* monoclinic MoWAs2I2 in #6: PBE+D3(BJ) DOS within ~0.4 eV of E_F 0.431 states/eV per atom
* triclinic Hg3Cd3Se2Te4 in #1, point defect Ag_Hg (site 1 of 3), 1 out of 6: DFT-LDA (remark: doubtful: it includes the strain energy of another functional's geometry) substitution energy 0.56 eV
* trigonal Al2Ti4CN in #164, (10-10) surface, 10.4 Å thick film: DFT (PBEsol) DOS within ~0.2 eV of E_F 0.712 states/eV per atom
* InTe, sheet: DFT (PBE) EA 3.55 eV
* CoFe, (100) film, about 8 Å thick, with Mn for the outermost Fe: DFT (PBE) magnetic moment 2.42 μ_B/atom
* FeCo2Ni2 in C2/m, (100) surface, 14.2 Å film: DFT (r2SCAN) vacuum work function 4.58 eV
* γ-Si3N4 in #227, point defect In_Si (6-fold site), 1 out of 12: DFT (r2SCAN) (remark: doubtful: it includes the strain energy of another functional's geometry) substitution energy 6.80 eV
* α-GeTe, (11-20) surface, 16.9 Å thick film: SCAN (remark: doubtful: it includes the strain energy of another functional's geometry) γ_surf 0.36 J/m²
* trigonal Al3AsSb2 in #156, point defect V_Al[0] (site 4 of 6), 36 atoms/cell: DFT (PBEsol) (remark: doubtful) M_tot per cell 0.009 μB, max. atomic spin moment m_s 0.001 μB
* monoclinic HgCd4MgSeS5 in #8: DFT (r2SCAN) orientationally averaged effective hole mass (harmonic average) 0.424 m_0, excess enthalpy over a mechanical mixture of Cm MgCd4HgSe6 and Cm MgCd4HgS6 6.366 meV per atom
* rhombohedral ZrGe5N8 in #166, point defect Zr_Ge[0] (4-fold site), 28 atoms per supercell, pure elements as reference: DFT-LDA formation energy -2.91 eV
* trigonal Sn2SeS3 in #164: r2SCAN+rVV10 mean atomic volume 23.9 Å^3/atom
* Hf2TiZrS8 in P2/m: LAK calculated VBM–CBM gap 0.72 eV
* MgZnO2 in R3m: DFT (PBE) mean atomic volume 12.3 Å^3/atom
* tetragonal Pt2Si, point defect Zn_Si, 1 out of 8: DFT (PBEsol) substitution energy 1.03 eV
* tetragonal hafnium tungsten telluride (HfWTe8) in #89: DFT (PBEsol) wavenumber of the lowest-lying optical phonon at the Brillouin zone centre (negative if imaginary) 52.61 cm-1
* monoclinic hafnium zirconium titanium nitride (HfZr3Ti2N6) in #8, point defect V_N[0] (next to 2 Hf, 2 Ti and 2 Zr), 36 atoms per supercell, pure elements as reference: SevenNet-0 (machine-learned potential) formation energy 2.92 eV
* monoclinic scandium indium nitride (ScInN2) in #12: vdW-DF2 (remark: doubtful) effective mass of electrons 0.18 m_0
* In5GaSe6, sheet: AM05 (remark: doubtful) EA 4.17 eV
* trigonal CuAl3 intermetallic in #164, point defect Ge_Al (next to 9 Al and 3 Cu), 1 out of 27: DFT (PBEsol) substitution energy 0.40 eV
* ScZnAlO4 in R3m, (11-20) surface, 6.4 Å film: DFT (r2SCAN) (remark: doubtful: it includes the strain energy of another functional's geometry) γ_surf 1.30 J/m²
* MoWSe4, Cr substituting for W in a sheet, 12.5% Cr: hybrid DFT (HSE06) (remark: doubtful) E_vac − E_VBM 5.67 eV
* 2H-SiC in P63mc, under -0.75% of biaxial strain in the (0001) plane: DFT (PBEsol) length of lattice vector a 3.052 angstrom, c-axis lattice parameter 5.071 angstrom [observed: unstrained SiC (α, wurtzite, P63mc): a = 3.081, c = 5.039 Å]
* hexagonal La2O3, (0001) surface, 6.2 Å thick film: DFT (r2SCAN) nearest-neighbor distance averaged over all atoms 2.424 angstrom, slab thickness between the outermost nuclei 4.220 angstrom, closest atom–atom distance 2.349 angstrom
* MgB2TiO6 in R-3, neutral B vacancy, 40-atom cell: SCAN M_tot per cell 3 μB, max. atomic spin moment m_s 0.607 μB
* hexagonal HfZr3 intermetallic in #187, (11-20) surface, 9.5 Å thick film: DFT (r2SCAN) vacuum work function 3.15 eV
* orthorhombic indium gallium phosphide (InGa2P3) in #44, (010) surface, 17.7 Å thick film: DFT (PBEsol) E_vac − E_VBM 5.25 eV
* rhombohedral tin zinc sulfide (SnZnS2) in #160, two-dimensional crystal, N = 2 layers: GLLB-SC calculated minimum direct band gap 2.523 eV
* ZrWO4 in Pc: DFT (PBE) DOS within ~0.4 eV of E_F 0.377 states/eV per atom
* PbCdTe2 in R3m: MACE-MPA-0+D3(BJ) (machine-learned potential) (remark: doubtful: it relaxed to a cell whose proportions differ from the given one's by over 8%) bulk modulus B 23 GPa
* orthorhombic tantalum carbide (Ta2C) in #60, (001) surface, 10.7 Å thick film: RPBE (remark: doubtful: it includes the strain energy of another functional's geometry) γ_surf 3.40 J/m²
* monoclinic indium gallium aluminum nitride (InGa2Al3N6) in #8, point defect C_N (next to 1 Al, 1 Ga and 2 In), 1 out of 18: DFT-LDA M_tot per cell 1 μB, max. atomic spin moment m_s 0.494 μB